Computed values

BaAg2SiSe4 (I222); r²SCAN+rVV10; mass per unit volume: 5.61 g/cm³; decomposition energy (negative if stable): -13 meV atom⁻¹; cohesive energy: 3.94 eV/atom [measured: BaAg2SiSe4 (tetragonal, I-42m): density 5.631 g/cm³ (calculated from X-ray cell)]
KAlH2F2 (#127); r²SCAN+rVV10; formation enthalpy: -1.9 eV/atom
SrO2 (#139); HSE; calculated min. direct gap: 4.67 eV
Ba3Al2Si2 (#71); r²SCAN; r2SCAN plasma frequency: 2.13 eV; r2SCAN resistivity of a square wire of width 8 nm at 300 K: 53.3 micro-ohm cm; r2SCAN electron-phonon resistivity at 77 K in the Ziman approximation: 14.65 micro-ohm cm; phonon-limited (1/ρ)(dρ/dT) at T = 300 K from r2SCAN: 0.36 % per K; electron momentum relaxation time at 300 K (Drude model): 12.3 fs; r2SCAN electrical resistivity anisotropy ratio (max/min): 22.59
HfP (#187); r²SCAN; formation enthalpy: -1.2 eV/atom
PaTaMo2 (#225); GGA-PBEsol; thermal pressure coefficient at 300 K (PBEsol): 4.58 MPa/K
CdBr2F8 (#124); HSE; calculated band gap: 4.1 eV
Mo2O6·H2O (#9); r²SCAN; formation enthalpy: -1.7 eV/atom